Computed values

## MoGe (space group P2_13, no. 198), -1% (001) biaxial strain
PBEsol results
average DOS within approximately ±0.2 eV of the Fermi level: 0.721 states/eV per atom
E_strain: 4.141 meV/atom
mean in-plane stress σ_∥ (positive = tensile): -4.313 GPa

## B2NSb (space group Cmm2, no. 35)
r²SCAN results
average DOS within approximately ±0.2 eV of the Fermi level: 0.226 states/eV per atom
mean Fermi velocity ⟨v_F⟩: 6.229 10⁵ m/s